Calculated properties

r2SCAN+rVV10 gives the reaction [C5H5N]H* + Ru(EtCp)2 → [C5H5N]Ru(EtCp)* + EtCpH (Ru(EtCp)2 = bis(ethylcyclopentadienyl)ruthenium) at a full inhibitor layer of pyridine (bound by pyridine + H* → C5H6N*; 1.4 per nm²), less one molecule per cell, on a-TiO$_{2}$ (4.1 OH/nm²) (slab cell with a surface area of 1.46 nm²) (remark: one patch of a glass that a learned potential made) a Bader charge of the reacting H atom at the transition state of 0.05 e, a Bader charge of the reacting N atom at the transition state of -1.28 e, a Bader charge of the reacting Ru atom at the transition state of 0.73 e and a Bader charge of the reacting C atom at the transition state of -0.04 e.

B2GP-PLYP-D3(BJ)//ωB97X-D3(BJ) predicts that HO$_{2}$⁺ formation from gas-phase H$_{2}$O$_{2}$ (e⁻ + H$_{2}$O$_{2}$ → HO$_{2}$⁺ + H + 2e⁻) (parent molecule: hydrogen peroxide) (remark: this method's mean absolute error is over its lab check's limit) has a thermochemical threshold energy at 0 K of 14.77 eV.

scalar-relativistic r2SCAN predicts that the Zn–Nb pair (neutral atoms, isolated) (Φ = V/V$_{C}$, with V$_{C}$ the bare-nucleus Coulomb repulsion, lowest electronic state found) (remark: not checked against measurements) has a screening function (0.7 Å apart) of 0.0227, a screening function (0.8 Å apart) of 0.0151, a screening function (0.9 Å apart) of 0.0104, a screening function (1 Å apart) of 0.00736, a screening function (1.1 Å apart) of 0.00522 and a screening function (1.2 Å apart) of 0.00370.

HSE06 (partly with r2SCAN force constants) + T-matrix and Boltzmann transport gives a gallium-on-indium substitution (GaIn) in InN (indium mononitride) (direction-averaged, at a neutral defect density of 1e20 cm^-3) (remark: the same calculation in r2SCAN missed its lab check) a lattice thermal conductivity at 300 K (free paths limited by boundaries to 20 nm) of 11.2 W/(m K), a lattice thermal conductivity at 300 K (free paths limited by boundaries to 100 nm) of 25.9 W/(m K) and a lattice thermal conductivity at 300 K (free paths limited by boundaries to 1000 nm) of 52.3 W/(m K).

optB88-vdW on rev-vdW-DF2 geometries gives an ordered monolayer of the phosphonic acid C18H39O3P (R-PO(OH)2 → RPO3* + H2, R = octadecyl) on bare TiN(100) surface (surface density 3.2 molecules per nm², 2 in each cell) (remark: not checked against measurements; noisy by about 0.05 eV) a work function of the uncoated surface of 3.19 eV.

r2SCAN ΔSCF on r2SCAN+rVV10 geometries gives a Hf atom (bonded to 3 N and 5 C, and to 2 O of the surface) of intact adsorbed HfCp(NMe2)3 on 0.5 ML O(3-fold hollow)/Mo(110)-(2×1) (adsorbed at an areal density of 0.89/nm²) (remark: not checked against measurements; at best metastable, as a reacted form is lower; less sure for a transition metal in a compound) a core-level Hf 4f7/2 binding-energy shift (relative to Hf bonded to 3 N and 5 C in gaseous HfCp(NMe2)3, after adding the adsorbate-free surface's work function) of 1.02 eV, an initial-state part of the Hf 4f7/2 shift (relative to Hf bonded to 3 N and 5 C in gaseous HfCp(NMe2)3, after adding the adsorbate-free surface's work function) of 2.66 eV and a final-state (screening) part of the Hf 4f7/2 shift (relative to Hf bonded to 3 N and 5 C in gaseous HfCp(NMe2)3, after adding the adsorbate-free surface's work function) of -1.64 eV.

transition-state theory on r2SCAN+rVV10 predicts that bis(cyclopentadienyl)dimethylhafnium adsorbed on methylated a-SiO$_{2}$ (SiOCH model) with 2.8 Si-CH$_{3}$ and 1.4 OH per nm² (in-plane cell area 1.45 nm², pressure of the gas 10 Pa) (remark: not checked against measurements; one patch of a glass that a learned potential made; the slab may have a lower form) has a log10 of the equilibrium fractional coverage by the intact molecule, ignoring reactions (250 °C) of -7.8.

LDA gives a (110) MgO/CaO superlattice in the rock-salt structure (2 and 2 cation planes in turn, stress-free, space group Pmmn, pseudocubic axes a ≤ b) (remark: not checked against measurements) a lattice constant a of 4.423 Å, a lattice constant b of 4.423 Å, a lattice constant c of 4.527 Å, a volume per formula unit of 22.14 Å³ and a largest deviation of a cell angle from 90° of 0.8 degrees.

DD-PBE0 on HSE06 geometries predicts that N on Si's site next to interstitial O in diamond cubic Si (Fd-3m) (charge 0, spin 1/2, about C1 symmetry, nucleus: N with 3 Si at 1.79 to 1.85 Å, part of the defect, 3.21 Å from the atom with the most spin) has an isotropic ¹⁴N hyperfine coupling a of 23.7 MHz, an axial ¹⁴N hyperfine coupling b (A∥ = a + 2b) of 1.53 MHz, a quadrupole coupling eQVzz/h of ¹⁴N of -2.71 MHz and a net spin on the atom (in its Voronoi cell) of 0.055 electrons.

HSE06 on r2SCAN geometries predicts that an In atom (bonded to 5 O at 2.06 to 2.40 Å) in a-InGaZnO$_{4}$ at a low density of 5.53 g/cm³ (quenched structure 6, no defects) (remark: such values missed their lab check, which had only other elements; a learned potential made the glass) has a quadrupole coupling C_Q of ¹¹⁵In of -329 MHz.

HSE06 + Boltzmann transport with a constant mean free path predicts that L12 ScIr3 (Pm-3m) (r2SCAN structure) (remark: the same calculation in r2SCAN missed its lab check) has an ordinary weak-field Hall coefficient at 295 K (negative if electron-like) of 0.473 ×10⁻¹⁰ m³/C.

r2SCAN ΔSCF on r2SCAN+rVV10 geometries predicts that an O atom (in CO; bonded to C; one of 2 alike) of reacted dicobalt hexacarbonyl tert-butylacetylene (split into C10H10Co2O4 (on Rh) and 2 × CO (on Rh)) on clean Rh(111) surface (adsorbed at an areal density of 1.01/nm²) (remark: its lab check passed, but had no case like this; other products may be lower) has a core-level O 1s binding energy (from the Fermi level, calibrated to one measured line) of 530.29 eV.

ωB97X-D3(BJ) predicts that gaseous InHBr2 (name: dibromohydridoindium) has a zero-point energy of 0.212 eV.

LAK on r2SCAN geometries gives an O atom (neighbours Ga at 1.86 Å (which has 4 O), Ga at 1.91 Å (3 O), In at 2.13 Å (5 O); 2.87 Å from the defect) at an O vacancy (charge +1; the missing O was bonded to 2 Ga and 1 Zn; nearest metals Ga at 1.8 Å, Zn at 2.0 Å, In at 2.5 Å, Ga at 3.0 Å and Zn at 3.2 Å) in amorphous In-Ga-Zn-O (In:Ga:Zn = 2:3:1) (remark: not checked against measurements; a learned potential made the glass; it may ionize in a larger cell; this form is never the stable one in HSE06) an isotropic ¹⁷O hyperfine coupling of -100 MHz, a principal ¹⁷O hyperfine value (smallest in size) of -91.0 MHz, a principal ¹⁷O hyperfine value (middle in size) of -91.0 MHz and a principal ¹⁷O hyperfine value (largest in size) of -118 MHz.

optB88-vdW on rev-vdW-DF2 geometries predicts that an ordered monolayer of the phosphonic acid C12H24F3O3P (R-PO(OH)2 → RPO3H* + ½ H2, R = 12,12,12-trifluorododecyl) on bare Ru(0001) surface (remark: this kind of calculation missed its lab check) has a packing density with the lowest energy per molecule (out of 3.17, 3.97 and 4.54) of 3.97 molecules/nm².

r2SCAN+rVV10//rev-vdW-DF2 predicts that the surface reaction BHCl_ads → BCl_ads + H_ads on single-crystal Co(0001) (remark: not checked against measurements) has a reaction energy (each species adsorbed separately) of -0.21 eV.

scalar-relativistic r2SCAN gives the F–Tl pair (neutral atoms, isolated) (lowest-energy electronic state found) a highest occupied orbital energy (0.25 Å apart) of -2.57 eV, a highest occupied orbital energy (0.3 Å apart) of -2.32 eV, a highest occupied orbital energy (0.35 Å apart) of -2.64 eV, a highest occupied orbital energy (0.4 Å apart) of -3.65 eV, a highest occupied orbital energy (0.45 Å apart) of -3.86 eV and a highest occupied orbital energy (0.5 Å apart) of -4.52 eV.

optB88-vdW//rev-vdW-DF2 gives SiCl$_{3}$F(ads) → SiCl$_{3}$(ads) + F(ads) on Si-terminated tetragonal WSi$_{2}$(112) (remark: the same calculation in rev-vdW-DF2 missed its lab check; a lower path, on which other bonds change too, may exist; only an estimate, as no saddle converged) an activation barrier from the adsorbed reactant of 0.73 eV and an energy of the transition state relative to the gas-phase reactant of 0.24 eV.

PBEsol ΔSCF on r2SCAN+rVV10 geometries gives an O atom (in HMoO3; bonded to Mo, and to Hf of the surface; one of 2 alike) of the adsorbed product of the step O-MoO2Cl* + H2O → O-MoO2(OH)* + HCl (earlier: MoO2Cl2 binds at O-H and loses Cl as HCl) on hydroxylated monoclinic HfO2(-111), with 2.3 terminal OH and 2.3 bridging OH per nm² (coverage 0.76 per nm²) (remark: its lab check passed, but had no case like this; the product may have lower forms) a core-level O 1s binding energy (from the vacuum level of the adsorbate-free surface, calibrated to one measured line) of 535.96 eV and a core-level O 1s binding-energy shift (relative to the substrate's own line) of 0.61 eV.

ωB97M-V/SMD//B3LYP-D4 with no outer waters gives the aqueous-phase ligand exchange between [Sb(OH)$_{3}$] and C$_{3}$H$_{4}$O$_{4}$ yielding [Sb(C$_{3}$H$_{2}$O$_{4}$)(OH)(H$_{2}$O)] + H$_{2}$O (ligand, in any protonation state: malonate) (remark: not checked against measurements, and ωB97M-V/SMD's mean absolute error on binding constants is 8.1 log units) a log10 of the equilibrium constant at 25 °C of 0.3 and a standard Gibbs energy of reaction at 25 °C of -1.6 kJ/mol.

ωB97M-V/SMD//B3LYP-D4 predicts that the intermediate in the aqueous cleavage of the Si-N bond of Si(NH2)3-NHCH3 (a cluster model of SiCN) by HF (3 further explicit waters, etchant at 1 mol/L, associative path; at this point: adduct) has a Si-N Wiberg bond order (bond to the leaving group) of 0.39, an intrinsic atomic orbital charge on the central Si of 1.77 e, an intrinsic atomic orbital charge on the leaving N of -0.62 e and a Si-F Wiberg bond order (new bond) of 0.49.

HSE06 on r2SCAN geometries predicts that an O atom (bonded to 1 In and 3 Zn; to 1 In and 4 Zn without the defect; 2.88 Å from the defect) at an O vacancy holding one H (charge +1; as H on metal; the missing O was bonded to 2 In, 1 Ga and 1 Zn; nearest metals In at 2.0 Å, In at 2.2 Å, Ga at 2.3 Å, Zn at 2.9 Å and Ga at 3.3 Å) in amorphous In-Ga-Zn oxide (In:Ga:Zn = 3:1:2) (remark: such values missed their lab check; a learned potential made the glass) has a quadrupole coupling C_Q of ¹⁷O of 1.81 MHz.

HSE06+D3(BJ) gives the hydrogen interstitial (H_i) in the vicinity of the monolayer WS$_{2}$/a-HfO$_{2}$ interface (0.4 Å into the monolayer WS2 from interface 2, bonded to 1 O at charge +1, bonded to 1 Hf at charge -1) (remark: one site in one model; this method missed its lab check) an isotropic W-183 hyperfine coupling of the atom with the most spin (charge state 0) of 51.1 MHz.

rev-vdW-DF2 predicts that MoO$_{2}$(NH)Cl* → MoO$_{2}$NCl* + H* on the Mo/N-terminated β-Mo$_{2}$N(001) surface has a N-H distance in the transition state (breaking bond) of 1.45 Å, a magnitude of the transition state's imaginary frequency (rigid slab) of 1376 cm-1, a net Bader charge on the adsorbate in the transition state of -1.96 e and a zero-point correction to the forward barrier of -0.18 eV.

HSE06 predicts that a Zr atom (bonded to 5 O at 1.99 to 2.32 Å; 2.3 Å from the defect's centre; 2.0 Å into the amorphous ZrO2 from the interface) at an O vacancy (charge +2; 3.1 Å into the amorphous ZrO2 from the interface) in a stack of a-ZrO$_{2}$ on a-Al$_{2}$O$_{3}$ (remark: one small model of the interface; includes a wider rearrangement of the stack) has an intrinsic-atomic-orbital (IAO) charge of Zr (ground state) of 1.66 e.

r2SCAN+rVV10 gives the reaction F(g) → F(surface) on bare Cu(110) following fluorine adsorption, 2.8 × 10¹⁴ cm⁻² F added (A = 0.72 nm² per surface cell) (remark: this method missed its lab check) a mean reaction energy (from zero up to this coverage) of -4.32 eV.

r2SCAN-D4//ωB97X-D3(BJ) predicts that electron-attachment-induced dissociation of gaseous IBr into Br⁻ and a neutral iodine atom (remark: not checked against measurements) has a thermochemical threshold energy at 0 K of -1.54 eV.

rev-vdW-DF2 gives a 4-layer stack of BN in Ab Bc Ca Bc stacking (stacking sequence read from the bottom up, capital letters denote anions) (remark: not checked against measurements) a valence band maximum relative to the vacuum above of -5.897 eV and a conduction band minimum relative to the vacuum above of -1.748 eV.

r2SCAN+rVV10 predicts that atomic O adsorbed on bare Ag(111) (coverage 0.87 per nm²) has a shortest bond from adsorbate O to surface Ag of 2.12 Å.

LAK on r2SCAN geometries predicts that an H atom (neighbours Zn at 1.73 Å (which has 4 O), Zn at 1.80 Å (4 O); nearest O at 2.47 and 2.67 Å) at interstitial H (charge 0; as H on metal; nearest metals Zn at 1.7 Å, Zn at 1.8 Å, Zn at 3.0 Å, Zn at 3.2 Å and Zn at 3.3 Å) in amorphous gallium zinc oxide with an atomic Ga:Zn ratio of 1:5 (remark: a learned potential made the glass; this form is never the stable one in HSE06) has a net s spin on the atom (in its PAW sphere) of 0.148 electrons.

r²SCAN gives a carbon–magnesium defect pair (CAl–MgAl) in α-aluminum(III) oxide (R$\bar{3}$c, No. 167) (in the q = 0 charge state) (remark: such values missed their lab check) an initial-state O 1s binding-energy shift from the perfect crystal (one atom 2.8 Å from the defect's centre, the lower in value of 2 sorts there) of -1.20 eV, an initial-state O 1s binding-energy shift from the perfect crystal (one atom 2.8 Å from the defect's centre, the higher in value of 2 sorts there) of 0.28 eV, an initial-state O 1s binding-energy shift from the perfect crystal (one atom 3.1 Å from the defect's centre) of -0.62 eV, an initial-state O 1s binding-energy shift from the perfect crystal (one atom 3.3 Å from the defect's centre) of -0.50 eV, an initial-state O 1s binding-energy shift from the perfect crystal (one atom 3.4 Å from the defect's centre, the lower in value of 2 sorts there) of -1.17 eV and an initial-state O 1s binding-energy shift from the perfect crystal (one atom 3.4 Å from the defect's centre, the higher in value of 2 sorts there) of 0.23 eV.

r2SCAN on r2SCAN+rVV10 geometries predicts that a Br atom (bonded to Ta; Br-Ta 2.48 Å; one of 2 alike) of gaseous tantalum pentabromide (TaBr5) (single molecule in vacuum) has a Bader charge of Br (ground state) of -0.47 e and a Bader charge of Br (with the core hole, counting its charge) of 0.13 e.